Calculated properties

Compound, System, Theory, Remark, Result
hafnon (hafnium(IV) silicate), "V_Hf-Si_Hf pair, charge 0, spin 1, about C1 symmetry, nucleus: Hf with 8 O at 1.98 to 2.38 Å, 3.98 Å from the atom with the most spin", PBEsol on HSE06 geometries, -, ∫(ρ↑ − ρ↓) dV over the atom's Voronoi cell -0.009 electrons
α-aluminium oxide, "Hf_Al-Ge_Al pair, charge +1, spin 1/2, about C3 symmetry, nucleus: Al with 6 O at 1.83 to 2.05 Å, 2.92 Å from the atom with the most spin, mean of 3 alike", DD-PBE0 on HSE06 geometries, "this charge is never the stable one; the sign means little, as η is near 1", ²⁷Al C_Q 3.46 MHz
a bilayer of WSSe (S-W-Se from the bottom) on WSSe (Se-W-S from the bottom) sliding from AbA BcB to AbA CaC stacking, "under a vertical pressure of 2 GPa, sites lettered from the bottom, anions in capitals", DFT-LDA, not checked against measurements, monolayer C11^2D 145.8 N/m; monolayer C12^2D 27.4 N/m
CH3NCH2/Ni2Al3(10-11) (Al-terminated), -, rev-vdW-DF2, -, nearest-neighbour C_ads–Al_surf distance 2.08 angstrom; nearest-neighbour N_ads–Al_surf distance 1.98 angstrom; longest C–H bond in the adsorbed species 1.11 angstrom; longest C–N bond in the adsorbed species 1.50 angstrom
amorphous In-Ga-Zn-O (In:Ga:Zn = 3:2:1), "O atom (of a hydroxyl; neighbours Zn at 1.93 Å (which has 4 O), Zn at 1.94 Å (4 O); H at 0.983 Å; 0.98 Å from the defect) at interstitial H (charge +1; as a hydroxyl; nearest metals Zn at 2.4 Å, Ga at 2.5 Å, Zn at 2.5 Å, In at 2.9 Å and In at 3.1 Å), broadened by 1 eV, energy scale aligned to the experimental peak of ZnO", r²SCAN with half a core hole, not checked against measurements; a learned potential made the glass, "cross section at the 1st of 4 maxima in the O K-edge NEXAFS spectrum 0.83 Mb; σ_peak (O K-edge, 2nd of 4 peaks) 1.11 Mb; O K-edge XANES intensity at the top of peak 3 of 4 (as a cross section) 1.13 Mb; oxygen K-edge X-ray absorption cross section at peak 4 of 4 0.76 Mb"
vacuum-separated Hf0.5Zr0.5O2 (101) slab containing 6 cation planes and constructed from the tetragonal structure (space group P42/nmc), "indexed on a 3.6 × 3.6 × 5.2 Å cell, Hf and Zr in alternate planes, bare, doped with 1 La for Hf and 1 F for O per 45 Å² cell, dopants in the outermost cation layer", PBEsol on r²SCAN+rVV10 geometries, not checked against measurements; the doped film is only metastable, "lanthanum dissolution energy (hexagonal La2O3 + HF in, monoclinic HfO2 + H2O out) -2.810 eV per La; vacuum-level offset of the doped film minus that of the undoped film (dopant-side face relative to the opposite face) -0.44 eV"
aqueous Si–Ge oxidation reaction between H2SO5 and the SiH3–GeH3 molecular cluster model of SiGe, "3 more explicit waters, c(etchant) = 1 mol/L, etchant preassembled, oxidation in one step", PBE0-D3(BJ)/SMD//B3LYP-D4, this method missed its lab check; ωB97M-V's barriers for Ge and SiGe are far above those from measured etch rates, "overall free-energy barrier ΔG‡ (25 °C, largest climb from the reactants or any earlier minimum) 117.3 kJ mol⁻¹; log10 of the pseudo-first-order Eyring rate constant per bond in s⁻¹ at 25 °C and 1 mol/L preassociated etchant -7.8"
A-lanthanum(III) oxide, "Cr_La, net magnetization 1 μB (q = +2), 2 μB (q = +1)", DFT (r2SCAN), such energies were too low in their lab check, "vertical PL energy, conduction band electron captured by the defect at q = +2 2.07 eV; vertical defect-to-conduction-band transition energy, initial charge +1 4.21 eV"
H interstitial in 10:1:1 (In:Ga:Zn) amorphous In-Ga-Zn oxide, average of all samples, r²SCAN + transition-state theory, "a learned potential made the glass; the activation energy is too high, to judge by measurements", "log D (base 10, D in cm²/s) for the +1 charge state at 100 °C -18.3; log D (base 10, D in cm²/s) for the +1 charge state at 200 °C -14.7; log D (base 10, D in cm²/s) for the +1 charge state at 300 °C -12.4; log D (base 10, D in cm²/s) for the +1 charge state at 400 °C -10.8"
(111) face of bare gold, "ordered monolayer of the amine C6H7N (R-NH2 → RNH2*, R = phenyl), packing density 4.58 molecules/nm², 2 per supercell", rev-vdW-DF2, not checked against measurements; without the herringbone reconstruction; no molecule is bonded to the surface, "ΔE_rxn per molecule (vs uncoated surface + gas, negative if favourable) -0.79 eV; SAM formation energy per area vs the unfunctionalized surface and gas-phase precursor (favorable when negative) -3.6 eV/nm²"
amorphous In-Ga oxide (In:Ga = 2:1), "O atom (bonded to 2 In and 1 Ga at 1.87 to 2.19 Å), defect-free, quenched sample 3", HSE06 on r²SCAN geometries, such values missed their lab check; a learned potential made the glass, ¹⁷O QCC (C_Q) 3.66 MHz
a-Ga-Zn-O (cation ratio Ga:Zn = 1:2), "Zn atom (bonded to 4 O at 1.93 to 1.96 Å), defect-free, melt-quenched sample 7", DFT (r2SCAN), such values missed their lab check; a learned potential made the glass, ⁶⁷Zn quadrupole coupling constant (C_Q) 8.5 MHz; quadrupolar asymmetry 0.21